Simulation summary

| Formula | Symmetry | Case | Functional | Phonon frequency at 50% of cumulative κ_lat (grain size 100 nm) [cm⁻¹] | Phonon frequency at 90% of cumulative κ_lat (grain size 100 nm) [cm⁻¹] |
|---|---|---|---|---|---|
| La3ScS6 | Pnnm | at 600 K | DFT-r2SCAN | 55 | 146 |
| MoSTe | R3m, No. 160 | at 300 K | r2SCAN+rVV10 | 83 | 142 |
| AlGeO₃ | P3̄1m, No. 162 | at 300 K | DFT-r2SCAN | 128 | 326 |
| AgCsPSe₃ | P2₁/c, No. 14 | at 300 K | r2SCAN+rVV10 | 22 | 98 |
| CEuO₃ | Pnma, No. 62 | at 300 K | DFT-r2SCAN | 58 | 184 |
| Bi₂CaO₆ | P4₂/mnm, No. 136 | at 300 K | DFT-r2SCAN | 72 | 192 |
| InS₆ScY₂ | R3, No. 146 | at 300 K | DFT-r2SCAN | 52 | 133 |
| Ba2(CO3)F2 | Pbcn | at 300 K | DFT-r2SCAN | 47 | 113 |
| Sr2CoTaO6 | Fm-3m | at 300 K | r2SCAN+U | 140 | 371 |
| MgNiO₈P₂Sr | P1̄, No. 2 | at 600 K | r2SCAN+U | 65 | 239 |
| F₅Fe₄O₃ | Cmcm, No. 63 | at 600 K | r2SCAN+U | 96 | 268 |
| CsRbS₄W | P2₁/m, No. 11 | at 300 K | r2SCAN+rVV10 | 26 | 59 |